Computed values

1. MnP-type iron monophosphide: DFT-PBE (remark: doubtful) electronic density of states near the Fermi level (within about 0.2 eV) 0.232 states/eV per atom
2. AgZn [R-3m]: DFT-PBEsol electronic density of states near the Fermi level (within about 0.2 eV) 0.270 states/eV per atom, avg. Fermi velocity v_F 12.44 10⁵ m/s
3. Cd2FeClBr5 [P3m1], -2.25% biaxial strain in the (0001) plane, other dimensions held: DFT (LDA) electronic density of states near the Fermi level (within about 0.2 eV) 0.552 states/eV per atom, spin polarization near E_F -100 %, maximum local spin moment 3.346 Bohr magnetons
4. SnCd2Se2Te [P3m1, No. 156], under 3 GPa: DFT-PBE electronic density of states near the Fermi level (within about 0.2 eV) 0.137 states/eV per atom
5. tungsten titanium silicide WTi3Si4 [Pmm2, No. 25], -0.5% isotropic strain within the (001) plane: DFT-PBE electronic density of states near the Fermi level (within about 0.2 eV) 0.523 states/eV per atom, E_strained − E_unstrained 0.800 meV/atom, average in-plane stress (tensile positive) -1.396 GPa
6. ReSSe, two-dimensional structure: DFT (LDA) electronic density of states near the Fermi level (within about 0.2 eV) 0.489 states/eV per atom, mean 2D Young's modulus 135.4 N/m
7. AgCu2Sn [Amm2]: optB88-vdW electronic density of states near the Fermi level (within about 0.2 eV) 0.275 states/eV per atom
8. WCoCuAl [P4mm]: revTPSS electronic density of states near the Fermi level (within about 0.2 eV) 0.540 states/eV per atom, avg. Fermi velocity v_F 3.772 10⁵ m/s
9. MoReTe4 [Cm], +0.75% shear strain between [010] and [100]: PBE+D3(BJ) electronic density of states near the Fermi level (within about 0.2 eV) 0.445 states/eV per atom, E_strained − E_unstrained 0.092 meV/atom, shear stress τ 0.163 GPa
10. Ta-Ti-Ru-Co compound TaTiRu2Co2 [Imm2, No. 44], -4.5% isotropic strain within the (010) plane: DFT-r2SCAN electronic density of states near the Fermi level (within about 0.2 eV) 1.152 states/eV per atom, E_strained − E_unstrained 76.36 meV/atom, average in-plane stress (tensile positive) -20.75 GPa
11. MoGeSi [I4mm], +3% biaxial strain in the (001) plane: DFT (LDA) (remark: doubtful) electronic density of states near the Fermi level (within about 0.2 eV) 0.134 states/eV per atom
12. Hg3SnS2Te2 [P4/mmm]: SCAN electronic density of states near the Fermi level (within about 0.2 eV) 0.381 states/eV per atom
13. Ru-Fe-Sn compound Ru2FeSn [Fm-3m, No. 225]: DFT-PBEsol electronic density of states near the Fermi level (within about 0.2 eV) 0.654 states/eV per atom, avg. Fermi velocity v_F 3.414 10⁵ m/s, spin polarization near E_F 56.64 %, arithmetic mean of the Voigt and Reuss shear moduli 95.52 GPa, Hill-averaged Young's modulus 251.0 GPa, C11 319.4 GPa
14. VBiAl2O6 [R3], on the lattice of ScBiAl2O6: DFT (LDA) electronic density of states near the Fermi level (within about 0.2 eV) 0.507 states/eV per atom, spin polarization near E_F 100 %, maximum local spin moment 2.066 Bohr magnetons
15. Pt-In-Bi compound Pt6InBi [P4/mmm, No. 123], uniaxial strain ε = +1.5% along [001]: DFT (LDA) electronic density of states near the Fermi level (within about 0.2 eV) 0.417 states/eV per atom
16. TaSc2AsN4 [P-6m2, No. 187], in the Sc2TaSbN4 lattice: DFT-PBEsol (remark: doubtful) electronic density of states near the Fermi level (within about 0.2 eV) 0.098 states/eV per atom
17. Si3C [R3m, No. 160], uniaxial strain ε = -1.5% along [1-100]: GFN1-xTB (tight binding) electronic density of states near the Fermi level (within about 0.2 eV) 0.121 states/eV per atom, E_strained − E_unstrained 1.940 meV/atom, uniaxial normal stress (compression negative) -2.338 GPa
18. Ni2AsSb [P-6m2, No. 187], under 8 GPa: SCAN electronic density of states near the Fermi level (within about 0.2 eV) 0.389 states/eV per atom, avg. Fermi velocity v_F 6.972 10⁵ m/s
19. NbWS4 [Cm]: r2SCAN+D3(BJ) electronic density of states near the Fermi level (within about 0.2 eV) 0.395 states/eV per atom
20. hafnium titanium nitride Hf3TiN4 [Pm-3m, No. 221], in the Hf3ZrN4 lattice: DFT (LDA) electronic density of states near the Fermi level (within about 0.2 eV) 0.393 states/eV per atom
21. Au-Cu-Sn compound AuCuSn2 [Imm2, No. 44], uniaxial strain ε = -1% along [010]: optB88-vdW electronic density of states near the Fermi level (within about 0.2 eV) 0.344 states/eV per atom, E_strained − E_unstrained 0.654 meV/atom, uniaxial normal stress (compression negative) -1.015 GPa
22. barium yttrium arsenide BaYAs [I4/mmm, No. 139]: DFT-PBE electronic density of states near the Fermi level (within about 0.2 eV) 1.031 states/eV per atom
23. W-Zr compound W9Zr [P-6m2, No. 187]: AM05 electronic density of states near the Fermi level (within about 0.2 eV) 1.025 states/eV per atom
24. Zr3MoC4 [C2/m], +3% uniaxial strain along [001]: DFT-r2SCAN electronic density of states near the Fermi level (within about 0.2 eV) 0.354 states/eV per atom, E_strained − E_unstrained 14.01 meV/atom, uniaxial normal stress (compression negative) 12.21 GPa